Simulation summary

a-In–Ga–Zn–O with cation ratio In:Ga:Zn = 1:1:2, O atom (bonded to 1 In, 1 Ga and 1 Zn at 1.89 to 2.08 Å), defect-free, melt-quenched sample 5 by LAK on r²SCAN geometries (remark: such values missed their lab check; a learned potential made the glass; the sign means little, as η is near 1) → nuclear quadrupole coupling constant C_Q of ¹⁷O 3.90 MHz
bare Rh(111), surface Rh atom (bonded to H and 9 Rh; level with the adsorbate-free surface's top heavy atom; one of 4 alike) beside reacted SiH2(NMe2)2 (split into C4H12N2Si (on Rh) and 2 × H (on Rh)), coverage 1.01 per nm² by RPBE ΔSCF on r²SCAN+rVV10 geometries (remark: its lab check passed, but had no case like this; other products may be lower) → binding energy Eb of the rhodium 3d5/2 level with respect to the Fermi energy after calibration to one experimental line 306.81 eV, XPS chemical shift of Rh 3d5/2 from the substrate component -0.41 eV
amorphous ternary oxide containing indium and zinc in a mole ratio of 1 to 5, O atom (neighbours Zn at 2.01 Å (which has 4 O), Zn at 2.02 Å (4 O), In at 2.06 Å (4 O), Zn at 2.07 Å (4 O); 2.97 Å from the defect) at an O vacancy (charge +1; the missing O was bonded to 2 In and 2 Zn; nearest metals Zn at 2.0 Å, In at 2.3 Å, Zn at 2.5 Å, In at 2.9 Å and Zn at 3.3 Å) by HSE06 on r²SCAN geometries (remark: not checked against measurements; a learned potential made the glass; it may ionize in a larger cell; this form is never the stable one in HSE06) → isotropic hyperfine interaction constant of the ¹⁷O nucleus -96.0 MHz, principal ¹⁷O hyperfine coupling constant of smallest magnitude -83.0 MHz, intermediate-magnitude principal value of the ¹⁷O hyperfine tensor -83.0 MHz, principal ¹⁷O HFCC (largest in magnitude) -122 MHz
wurtzite GaN in P6_3mc, hexagonal, F atom occupying a N lattice site (F_N), charge +1, spin 1/2, about Cs symmetry, nucleus: F with 3 Ga at 2.05 to 2.07 Å, part of the defect, 2.67 Å from the atom with the most spin by DFT-HSE06 (remark: this charge is never the stable one; in a test radical the isotropic part was over 25% off the all-electron value) → Fermi contact hyperfine constant for ¹⁹F 1537 MHz, ¹⁹F axial hyperfine parameter (A∥ − a_iso)/2 88.3 MHz
substitutional O2 on the S site in freestanding single-layer 1T-SnS2 by dielectric-dependent range-separated hybrid r²SCAN (remark: one charge is never the lowest in HSE06 (negative U); such values missed their lab check) → (+2/+1) defect level above the top of the valence band 1.16 eV, (+2/+1) defect level below the bottom of the conduction band 2.42 eV, charge-state transition energy E(+2/+1) on the absolute vacuum scale -6.86 eV, (+1/0) defect level above the top of the valence band 0.86 eV, (+1/0) defect level below the bottom of the conduction band 2.72 eV, charge-state transition energy E(+1/0) on the absolute vacuum scale -7.16 eV
an interstitial O2 molecule in amorphous In-Ga oxide (In:Ga = 1:5), charge -1, as a superoxide ion, with O bonded to In at 2.33 Å, and O bonded to Ga at 2.03 Å, Ga at 2.06 Å by DFT-r2SCAN (remark: a learned potential made the glass) → r(O–O) 1.305 Å, largest harmonic vibrational wavenumber with only the defect atoms free to move 1245 cm-1, mean Bader atomic charge QB of the specified O atoms -0.39 e
the reaction CH2* → CH* + H* on Ir(111) precovered with 5.8 I per nm², 1.03 nm² cell by r²SCAN+rVV10//rev-vdW-DF2 (remark: the same calculation in rev-vdW-DF2 missed its lab check on clean surfaces' barriers; the saddle is mainly another motion than the bond's breaking; the clean surface's value is doubtful) → transition-state destabilization relative to the clean surface, both energies referenced to the gas (positive = less stable) 0.53 eV
dissociation of adsorbed Ru(OH) into adsorbed RuO and H on Ru(0001) by rev-vdW-DF2 (remark: this method missed its lab check) → activation barrier relative to the adsorbed reactant 1.27 eV
wurtzite AlN in P63mc, Bi on Al's site, charge +2, no free-carrier scattering, 1e20 defects/cm³ by PBEsol (partly with r²SCAN force constants) + T-matrix and Boltzmann transport (remark: the same calculation in r2SCAN missed its lab check on dopants that give free carriers; the defect's scattering is probably a little low; from a small supercell, whose images affect the defect strongly) → average inverse phonon lifetime due to defects at 2 THz 23 ns⁻¹, average inverse phonon lifetime due to defects at 3 THz 790 ns⁻¹, average inverse phonon lifetime due to defects at 4 THz 150 ns⁻¹, average inverse phonon lifetime due to defects at 6 THz 67 ns⁻¹, average inverse phonon lifetime due to defects at 8 THz 110 ns⁻¹, average inverse phonon lifetime due to defects at 12 THz 110 ns⁻¹
HF2⁻ attack on a Si(OH)F2-OSiH3 cluster representing SiO2 with Si–O bond rupture in aqueous medium, 4 additional explicit water molecules, 1 M etchant, associative mechanism by B3LYP-D4/C-PCM (remark: this method missed its lab check) → rise in G at 25 °C evaluated between the same two points as the ωB97M-V barrier 33.9 kJ mol⁻¹
amorphous SiO2 with 4.1×10¹⁴ OH/cm², reaction [CH3O3S]* + HfCp(NMe2)3 → NMe2* + [CH3O3S]Hf(C5H5)(NMe2)2 (HfCp(NMe2)3 = (cyclopentadienyl)tris(dimethylamido)hafnium) at a full inhibitor layer of methanesulfonic acid (bound by MeSO3H + OH* → CH3SO3* + H2O; 3.4 per nm²), less one molecule per cell,, supercell area of 1.45 nm² by rev-vdW-DF2//r²SCAN+rVV10 (remark: not checked against measurements; one patch of a glass that a learned potential made; the slab has a lower form) → ETS relative to the separated reactants 0.12 eV, activation barrier from the adsorbed state 0.81 eV, reaction energy from the separated reactants to the adsorbed products -1.13 eV, reaction energy from the separated reactants to the separated products -0.68 eV
gaseous CrO2I2, name: diiododioxochromium by CCSD(T)//ωB97X-D3(BJ) (remark: not checked against measurements) → first vertical ionization energy 9.96 eV
substitutional Ni on Si sites at the (011) twin boundary of MnP-type NiSi, silicon site, 2.0 Å from the GB plane, single antisite in a boundary cell of 0.66 nm² by DFT-r2SCAN (remark: not checked against measurements) → solute binding energy relative to a substitutional site in bulk NiSi, negative if bound 0.09 eV
gas-phase reaction Sr(OAc)2 → Sr(OAc) + OAc by PBE0-D3(BJ) (remark: not checked against measurements) → bond dissociation energy at 298 K (as an enthalpy) 507.3 kJ mol⁻¹, ΔrS(298 K, 1 bar) 175 J/(mol K)
Sc-doped tetragonal (P42/nmc) ZrO2 with Sc on 6.25% of cation sites and compensating vacancies on 1.56% of O sites, in-plane cell vectors of the polar phase's (001) plane scaled by +1% biaxial strain, own orientation of lowest energy, one special quasi-random Zr30Sc2O63 cell by HSE06 on r²SCAN+rVV10 geometries (remark: the same calculation in r2SCAN+rVV10 missed its lab check) → relative energy with respect to the ferroelectric Pca2_1 film 30.4 meV per formula unit
Σ3 (112)[1-10] symmetric tilt grain boundary in rock-salt MgO by DFT-PBEsol (remark: from thin grains and few k-points, so it can be tenths of an eV off) → energy of the highest occupied state relative to the bulk valence-band top 0.22 eV, lowest unoccupied level minus the bulk CBM -1.02 eV
the aqueous cleavage of the Si-O bond of Si(CH3)-O at a corner of the cage Si4O6, whose other corners bear H (a cluster model of a low-k organosilicate) by HF2⁻, 3 further explicit waters, etchant at 1 mol/L, associative path by LC-ωPBE-D3(BJ)/SMD//B3LYP-D4 (remark: this method missed its lab check) → largest free energy barrier at 25 °C measured from the reactants or any preceding minimum 54.4 kJ mol⁻¹, base-10 logarithm of the per-bond Eyring rate in s⁻¹ at 25 °C and an etchant concentration of 1 mol L⁻¹ 3.3
CsCl-type NiAl(110) / one sheet of 2H-MoS2 / CsCl-type NiAl(110) junction, listed from the bottom up, matched at 9:12:9 surface cells, strained by up to 1.7%, each crystal's close-packed rows turned from the last one's by 14° then 14°, taking the sheet's zigzag rows by r²SCAN+rVV10 (remark: an idealized interface) → net Bader charge per unit area on the bottom NiAl layer 2.9 e/nm², net Bader charge per area of the 2H-MoS2 -5.7 e/nm², net Bader charge per unit area on the top NiAl 2.8 e/nm²
sinoite (Si2N2O), missing Si atom (v_Si), spin state with total moment 0 μB for defect charge 0 and 1 μB for defect charge -1, metastable form of the defect at charge 0 by HISS (remark: a lower electronic state was found; one charge is never the lowest (negative U); one vibration describes it poorly; such values missed their lab check) → S (q = 0, from the q = -1 geometry) 56, effective vibrational quantum ħΩ at charge 0 along the generalized coordinate Q between charge states 0 and -1 34 meV, S (q = -1, from the q = 0 geometry) 40, effective vibrational quantum ħΩ at charge -1 along the generalized coordinate Q between charge states 0 and -1 68 meV
polar orthorhombic (Pca21) ZrO2 with Ba on 3.12% of the cation sites and compensating vacancies on 1.56% of the O sites, (001) film at -3% biaxial strain, one quasi-random Zr31BaO63 cell, uniform polarization reversal with the polar and spacer layers swapping roles by DFT-r2SCAN (remark: the same calculation in r2SCAN+rVV10 missed its lab check; real films switch at far lower fields) → theoretical intrinsic coercivity from the steepest slope of the polarization-reversal path, forward 11.6 MV/cm, Ec,int from the path's maximum slope, backward direction 8.3 MV/cm
N_O defect in amorphous InGaZnO4 with a low mass density of 5.53 g cm⁻³, O site, d(Zn–O) = 1.84, 1.87 Å and d(In–O) = 2.11 Å in the defect-free cell by DD-PBE0 (remark: a learned potential made the glass; not checked against measurements, and a related check on crystals missed; one site in one model; may include the glass's own relaxation) → (+1/−1) defect level below the bottom of the conduction band 1.15 eV, (+1/−1) defect level above the top of the valence band 2.57 eV
Ce-doped 180° (010) domain wall (Ce on the Hf site) in the polar orthorhombic Pca2_1 phase of Hf0.5Zr0.5O2, tetragonal distortion in antiphase across a Pbca-like boundary, polar layers not offset, cation planes alternating along the c axis, net charge 0, defect at nonpolar parent coordinates (0, 0, 0), 53 Å² of boundary per defect by PBEsol on r²SCAN+rVV10 geometries (remark: not checked against measurements) → Eb to the domain wall (positive if attractive) 0.014 eV, absolute energy difference between the two domains 0.000 eV
SiGe (F-43m) with Sb on 3.7% of the Ge sites (8.7×10²⁰ cm⁻³), ordered alloy, periodic array of neutral dopants, at the undoped r2SCAN lattice, no spin-orbit coupling by HSE06 on r²SCAN geometries (remark: this method missed its lab check) → optical mass m_opt of the unperturbed host bands filled to the same electron concentration 0.368 m_e, unscreened plasmon energy of the undoped host at matched electron density in the rigid-band approximation (RBA) 1.80 eV
substitutional Ge on the Si site 2.8 Å below the Si/Ti-terminated C54-TiSi2(131) surface, cell edges a₀ < b₀ < c₀ by rev-vdW-DF2 (remark: this method missed its lab check on pure metals) → Ge-for-Si substitution energy vs. solid germanium and silicon 0.33 eV, segregation energy ΔE_seg referenced to a like site 4.6 Å beneath the surface (negative values favour this site) 0.05 eV
Si(100)-(2×1) slab fully Br-capped at the dimers, one Br per dimer atom, etch step Br2(g) → Br (held as an anion, near the surface but with no covalent bond to it) + Br (on its neighbour Si and the site's own Si), with the surface's Si-Si (the named bond) parted (the first reaction of Br2 near the Si-Si back bond of (*Si)2SiBr2; once the site has reacted with 1 Br2), cell area 1.18 nm² by rev-vdW-DF2//r²SCAN+rVV10 (remark: r2SCAN+rVV10 missed its lab check on barriers; another bond may react more easily; includes the strain of a crowded layer; one ligand starts as a bridge to another atom) → activation energy from the adsorbed state 1.57 eV, transition state energy with respect to the separated reactants 1.24 eV, activation energy of the reverse reaction 0.38 eV, overall activation energy, taken as the largest climb from any state to a later one 1.57 eV
gaseous Ta(NtBu)(NEt2)3, name: (tert-butylimido)tris(diethylamido)tantalum (TBTDET) by r²SCAN-D4//ωB97X-D3(BJ) (remark: not checked against measurements) → first vertical ionization energy 6.58 eV, adiabatic IE 6.51 eV
the aqueous cleavage of the Hf-O bond of Hf(OH)3-OHf(OH)3 (a cluster model of HfO2) by F⁻, no further explicit waters, etchant at 1 mol/L, a path on which the metal first binds the new group by ωB97M-V/SMD//B3LYP-D4 (remark: this method missed its lab check; includes the metal's uptake of water; the metal may hold too few waters; with so few waters the separated reactants lie too high, so the etchant seems too reactive; forms with a further bridge, which can be much lower, were left out) → electronic energy of the post-reactive complex measured from the reactants at infinite separation -44.1 kJ mol⁻¹
the reaction Co(CH2CHCH2)* → Co* + CH2CHCH2* on Co/Si-terminated CoSi(100) precovered with 8.5 SiCl per nm², 1.17 nm² cell by harmonic transition-state theory on r²SCAN+rVV10//rev-vdW-DF2 (remark: the same calculation in rev-vdW-DF2 missed its lab check on clean surfaces' barriers; the search may have missed a lower arrangement of the layer; a lower path may have been missed; no saddle, and the path may rise further; the slab's lower magnetic state isn't used) → log10 of the rate constant of the forward reaction in s⁻¹ at 200 °C 6.0, log10 of the rate constant of the forward reaction in s⁻¹ at 300 °C 7.3, log10 of the rate constant of the forward reaction in s⁻¹ at 400 °C 8.3
bare W(110), reaction HfCl4 → HfCl3* + Cl* at a full inhibitor layer of dichlorodimethylsilane (bound by SiMe2Cl2 → SiC2H6* + 2 Cl*; 2.0 per nm²), less one molecule per cell,, 1.48 nm² cell, gas at 10 Pa by transition-state theory on rev-vdW-DF2//r²SCAN+rVV10 (remark: not checked against measurements; from a constrained structure, not a true saddle; the inhibitors move aside, over an unknown barrier; with estimated vibrations) → Arrhenius activation energy of the surface reaction starting from the adsorbed state at 250 °C 0.26 eV, log10 of the forward rate constant from the adsorbed state (s⁻¹) at 250 °C 10.6, log10 kr (reverse reaction, kr in s⁻¹) at 250 °C 12.0, log10 of the forward turnover frequency in s⁻¹ at 250 °C, neglecting the reverse reaction 4.1
orthorhombic ZrHfO4 in Cmmm, orthorhombic, interstitial Zn atom (Zn_i) by DFT-r2SCAN (remark: a lower state may be missing) → no. of unpaired e⁻ (charge +2) 0.0, no. of unpaired e⁻ (charge +1) 1
HfO2/SiO2 gate stack on Si0.5Ge0.5(001) biaxially strained to Si, Si atom (bonded to 2 Si at 2.31 to 2.38 Å and 2 Ge at 2.37 to 2.41 Å; 1.8 Å into the Si0.5Ge0.5 from the Si0.5Ge0.5/SiO2 interface at the channel's lower face) in a stack by HSE06 ΔSCF (remark: atoms' shifts narrowly missed their lab check; one small model of the interface; the alloy is an ordered stand-in; the frozen core made Si's shifts 12% too large in test molecules) → Si 2p XPS peak shift toward higher binding energy from the average position inside the Si0.5Ge0.5 -0.23 eV
cubic AlMo3 in Pm-3n, cubic, interstitial C atom (C_i) by RPBE + defect scattering theory (remark: not checked against measurements) → residual resistivity per atomic percent in the dilute limit 20.9 μΩ cm per at.%